Simulation summary

Q: What does HSE06 give for the (010) YMoN3 surface (space group No. 11) (3.6 Å slab)?
A: The theoretical smallest direct gap is 2.568 eV.

Q: What does HSE12 give for the (11-20) BeHgS2 surface (space group No. 160) (3.7 Å slab)?
A: The theoretical smallest direct gap is 3.873 eV.